Simulation summary

1. S3 Se3 Ti1 Zr2 (P3m1), on the lattice of HfZr2S3Se3: PBEsol+DMFT highest long-lived on-site d-electron moment in the paramagnetic (PM) phase 0.035 μB, largest unscreened (instantaneous) d-shell local moment 1.422 μB